Calculated properties

Ag$_{2}$Cs$_{2}$Cu$_{2}$TaTe$_{8}$V (space group #4), temperature: 300, mass of: Cs, mass: 10.0 | Boltzmann equation in r²SCAN+rVV10, with Cs's mass set to 10 | share of the lattice thermal conductivity that is tunnelling between modes at 300 K by the Boltzmann equation in r2SCAN, with one element's mass changed: 10.35 % | share of the heat-carrying phonons' scattering that is by four-phonon collisions at 300 K by the Boltzmann equation in r2SCAN, with one element's mass changed: 18.8 % | free path beyond which half of the heat is carried at 300 K by the Boltzmann equation in r2SCAN, with one element's mass changed: 18.1 nm | lattice thermal conductivity along a at 300 K by the Boltzmann equation in r2SCAN, with one element's mass changed: 0.31 W/(m K) | lattice thermal conductivity along b at 300 K by the Boltzmann equation in r2SCAN, with one element's mass changed: 0.97 W/(m K) | lattice thermal conductivity along c at 300 K by the Boltzmann equation in r2SCAN, with one element's mass changed: 0.75 W/(m K)
AsB$_{2}$O$_{6}$Rb (space group #33), temperature: 300, mass of: As, mass: 31.0 | Boltzmann equation in r²SCAN, with As's mass set to 31 | share of the lattice thermal conductivity that is tunnelling between modes at 300 K by the Boltzmann equation in r2SCAN, with one element's mass changed: 27.95 % | share of the heat-carrying phonons' scattering that is by four-phonon collisions at 300 K by the Boltzmann equation in r2SCAN, with one element's mass changed: 20.1 % | free path beyond which half of the heat is carried at 300 K by the Boltzmann equation in r2SCAN, with one element's mass changed: 2.1 nm | lattice thermal conductivity along a at 300 K by the Boltzmann equation in r2SCAN, with one element's mass changed: 1.37 W/(m K) | lattice thermal conductivity along b at 300 K by the Boltzmann equation in r2SCAN, with one element's mass changed: 0.31 W/(m K) | lattice thermal conductivity along c at 300 K by the Boltzmann equation in r2SCAN, with one element's mass changed: 2.29 W/(m K)
orthorhombic-I hafnium oxide (space group #61), temperature: 300, mass of: Hf, mass: 91.2 | Boltzmann equation in r²SCAN, with Hf's mass set to 91.2 | share of the lattice thermal conductivity that is tunnelling between modes at 300 K by the Boltzmann equation in r2SCAN, with one element's mass changed: 4.43 % | share of the heat-carrying phonons' scattering that is by four-phonon collisions at 300 K by the Boltzmann equation in r2SCAN, with one element's mass changed: 2.1 % | free path beyond which half of the heat is carried at 300 K by the Boltzmann equation in r2SCAN, with one element's mass changed: 54.2 nm | lattice thermal conductivity along a at 300 K by the Boltzmann equation in r2SCAN, with one element's mass changed: 14.92 W/(m K) | lattice thermal conductivity along b at 300 K by the Boltzmann equation in r2SCAN, with one element's mass changed: 12.29 W/(m K) | lattice thermal conductivity along c at 300 K by the Boltzmann equation in r2SCAN, with one element's mass changed: 14.29 W/(m K)
Ag2CdSnTe4 (space group I-4), temperature: 300, mass of: Sn, mass: 28.1 | Boltzmann equation in r²SCAN, with Sn's mass set to 28.1 | share of the lattice thermal conductivity that is tunnelling between modes at 300 K by the Boltzmann equation in r2SCAN, with one element's mass changed: 6.23 % | share of the heat-carrying phonons' scattering that is by four-phonon collisions at 300 K by the Boltzmann equation in r2SCAN, with one element's mass changed: 30.8 % | free path beyond which half of the heat is carried at 300 K by the Boltzmann equation in r2SCAN, with one element's mass changed: 102.6 nm | lattice thermal conductivity along a at 300 K by the Boltzmann equation in r2SCAN, with one element's mass changed: 1.29 W/(m K) | lattice thermal conductivity along b at 300 K by the Boltzmann equation in r2SCAN, with one element's mass changed: 1.29 W/(m K) | lattice thermal conductivity along c at 300 K by the Boltzmann equation in r2SCAN, with one element's mass changed: 1.29 W/(m K)
PdPtS$_{2}$ (space group #47), temperature: 300, mass of: S, mass: 79.0 | Boltzmann equation in r²SCAN, with S's mass set to 79 | share of the lattice thermal conductivity that is tunnelling between modes at 300 K by the Boltzmann equation in r2SCAN, with one element's mass changed: 0.00 % | share of the heat-carrying phonons' scattering that is by four-phonon collisions at 300 K by the Boltzmann equation in r2SCAN, with one element's mass changed: 8.0 % | free path beyond which half of the heat is carried at 300 K by the Boltzmann equation in r2SCAN, with one element's mass changed: 141.1 nm | lattice thermal conductivity along a at 300 K by the Boltzmann equation in r2SCAN, with one element's mass changed: 50.05 W/(m K) | lattice thermal conductivity along b at 300 K by the Boltzmann equation in r2SCAN, with one element's mass changed: 32.64 W/(m K) | lattice thermal conductivity along c at 300 K by the Boltzmann equation in r2SCAN, with one element's mass changed: 28.88 W/(m K)
KTaW2Si6N12 (space group P-62m), temperature: 300, mass of: K, mass: 85.5 | Boltzmann equation in r²SCAN, with K's mass set to 85.5 | share of the lattice thermal conductivity that is tunnelling between modes at 300 K by the Boltzmann equation in r2SCAN, with one element's mass changed: 1.89 % | share of the heat-carrying phonons' scattering that is by four-phonon collisions at 300 K by the Boltzmann equation in r2SCAN, with one element's mass changed: 2.7 % | free path beyond which half of the heat is carried at 300 K by the Boltzmann equation in r2SCAN, with one element's mass changed: 109.4 nm | lattice thermal conductivity along a at 300 K by the Boltzmann equation in r2SCAN, with one element's mass changed: 119.85 W/(m K) | lattice thermal conductivity along b at 300 K by the Boltzmann equation in r2SCAN, with one element's mass changed: 119.85 W/(m K) | lattice thermal conductivity along c at 300 K by the Boltzmann equation in r2SCAN, with one element's mass changed: 1.70 W/(m K)
BeGeN$_{2}$ (space group #33), temperature: 300, mass of: Be, mass: 65.4 | Boltzmann equation in r²SCAN, with Be's mass set to 65.4 | share of the lattice thermal conductivity that is tunnelling between modes at 300 K by the Boltzmann equation in r2SCAN, with one element's mass changed: 0.39 % | share of the heat-carrying phonons' scattering that is by four-phonon collisions at 300 K by the Boltzmann equation in r2SCAN, with one element's mass changed: 2.3 % | free path beyond which half of the heat is carried at 300 K by the Boltzmann equation in r2SCAN, with one element's mass changed: 179.5 nm | lattice thermal conductivity along a at 300 K by the Boltzmann equation in r2SCAN, with one element's mass changed: 54.45 W/(m K) | lattice thermal conductivity along b at 300 K by the Boltzmann equation in r2SCAN, with one element's mass changed: 57.94 W/(m K) | lattice thermal conductivity along c at 300 K by the Boltzmann equation in r2SCAN, with one element's mass changed: 57.65 W/(m K)
Al$_{2}$GeN$_{4}$Zn (space group #121), temperature: 300, mass of: Ge, mass: 28.1 | Boltzmann equation in r²SCAN, with Ge's mass set to 28.1 | share of the lattice thermal conductivity that is tunnelling between modes at 300 K by the Boltzmann equation in r2SCAN, with one element's mass changed: 0.25 % | share of the heat-carrying phonons' scattering that is by four-phonon collisions at 300 K by the Boltzmann equation in r2SCAN, with one element's mass changed: 2.6 % | free path beyond which half of the heat is carried at 300 K by the Boltzmann equation in r2SCAN, with one element's mass changed: 400.7 nm | lattice thermal conductivity along a at 300 K by the Boltzmann equation in r2SCAN, with one element's mass changed: 69.61 W/(m K) | lattice thermal conductivity along b at 300 K by the Boltzmann equation in r2SCAN, with one element's mass changed: 69.61 W/(m K) | lattice thermal conductivity along c at 300 K by the Boltzmann equation in r2SCAN, with one element's mass changed: 72.67 W/(m K)
AgNa$_{2}$Sb (space group #63), temperature: 300, mass of: Ag, mass: 197.0 | Boltzmann equation in r²SCAN+rVV10, with Ag's mass set to 197 | share of the lattice thermal conductivity that is tunnelling between modes at 300 K by the Boltzmann equation in r2SCAN, with one element's mass changed: 8.11 % | share of the heat-carrying phonons' scattering that is by four-phonon collisions at 300 K by the Boltzmann equation in r2SCAN, with one element's mass changed: 14.4 % | free path beyond which half of the heat is carried at 300 K by the Boltzmann equation in r2SCAN, with one element's mass changed: 21.5 nm | lattice thermal conductivity along a at 300 K by the Boltzmann equation in r2SCAN, with one element's mass changed: 1.09 W/(m K) | lattice thermal conductivity along b at 300 K by the Boltzmann equation in r2SCAN, with one element's mass changed: 1.07 W/(m K) | lattice thermal conductivity along c at 300 K by the Boltzmann equation in r2SCAN, with one element's mass changed: 1.63 W/(m K)
Bi$_{2}$ClIO$_{2}$ (space group #51), temperature: 300, mass of: Cl, mass: 126.9 | Boltzmann equation in r²SCAN+rVV10, with Cl's mass set to 126.9 | share of the lattice thermal conductivity that is tunnelling between modes at 300 K by the Boltzmann equation in r2SCAN, with one element's mass changed: 6.00 % | share of the heat-carrying phonons' scattering that is by four-phonon collisions at 300 K by the Boltzmann equation in r2SCAN, with one element's mass changed: 15.0 % | free path beyond which half of the heat is carried at 300 K by the Boltzmann equation in r2SCAN, with one element's mass changed: 28.0 nm | lattice thermal conductivity along a at 300 K by the Boltzmann equation in r2SCAN, with one element's mass changed: 3.97 W/(m K) | lattice thermal conductivity along b at 300 K by the Boltzmann equation in r2SCAN, with one element's mass changed: 3.83 W/(m K) | lattice thermal conductivity along c at 300 K by the Boltzmann equation in r2SCAN, with one element's mass changed: 0.38 W/(m K)
Be$_{2}$P$_{4}$SiSn (space group #82), temperature: 300, mass of: Sn, mass: 28.1 | Boltzmann equation in r²SCAN, with Sn's mass set to 28.1 | share of the lattice thermal conductivity that is tunnelling between modes at 300 K by the Boltzmann equation in r2SCAN, with one element's mass changed: 0.17 % | share of the heat-carrying phonons' scattering that is by four-phonon collisions at 300 K by the Boltzmann equation in r2SCAN, with one element's mass changed: 5.2 % | free path beyond which half of the heat is carried at 300 K by the Boltzmann equation in r2SCAN, with one element's mass changed: 349.5 nm | lattice thermal conductivity along a at 300 K by the Boltzmann equation in r2SCAN, with one element's mass changed: 75.73 W/(m K) | lattice thermal conductivity along b at 300 K by the Boltzmann equation in r2SCAN, with one element's mass changed: 75.73 W/(m K) | lattice thermal conductivity along c at 300 K by the Boltzmann equation in r2SCAN, with one element's mass changed: 66.81 W/(m K)
As$_{2}$HgSr$_{2}$ (space group #36), temperature: 300, mass of: Hg, mass: 112.4 | Boltzmann equation in r²SCAN+rVV10, with Hg's mass set to 112.4 | share of the lattice thermal conductivity that is tunnelling between modes at 300 K by the Boltzmann equation in r2SCAN, with one element's mass changed: 11.15 % | share of the heat-carrying phonons' scattering that is by four-phonon collisions at 300 K by the Boltzmann equation in r2SCAN, with one element's mass changed: 7.2 % | free path beyond which half of the heat is carried at 300 K by the Boltzmann equation in r2SCAN, with one element's mass changed: 27.7 nm | lattice thermal conductivity along a at 300 K by the Boltzmann equation in r2SCAN, with one element's mass changed: 1.84 W/(m K) | lattice thermal conductivity along b at 300 K by the Boltzmann equation in r2SCAN, with one element's mass changed: 1.00 W/(m K) | lattice thermal conductivity along c at 300 K by the Boltzmann equation in r2SCAN, with one element's mass changed: 1.31 W/(m K)